initially bare Ge(100), with buckled dimers (p(2×2)), after adsorbing 12.5 N per nm², removal of one surface atom as Ge(g), 1.28 nm² cell; r2SCAN+rVV10 (remark: not checked against measurements; a rebuilt layer, which a real surface needn't reach; an upper bound); removal energy (at the easiest site found, with any ligands taken from the surface): 4.26 eV
chlorine-modified amorphous Al₂O₃ (bare starting surface, 5.4 substitutions/nm², each replacing one O with 2 Cl), removal of one surface atom as AlCl3(g), 1.11 nm² cell; RPBE//r2SCAN+rVV10 (remark: not checked against measurements; a rebuilt layer, which a real surface needn't reach; an upper bound; one patch of a glass that a learned potential made); removal energy (at the easiest site found, with any ligands taken from the surface): 0.00 eV